DFT results

## Ba$_2$Sn$_2$S$_5$ (C2/m)
r²SCAN+rVV10 results
reflectance (450 nm): 22 %
reflectance (550 nm): 41 %
reflectance (633 nm): 45 %
reflectance (650 nm): 45 %

## BaCaPtGa (Amm2)
DFT-r2SCAN results
reflectance (450 nm): 47 %
reflectance (550 nm): 50 %
reflectance (633 nm): 49 %
reflectance (650 nm): 47 %